Calculated properties

TaN(100) [Fm$\bar{3}$m] covered by Ti$_{2}$AlC(0001) [P6$_{3}$/mmc] / r2SCAN+rVV10 / work of separation 3.96 J/m^2 / shortest distance across the interface 2.08 Å / interfacial contact potential 1.72 eV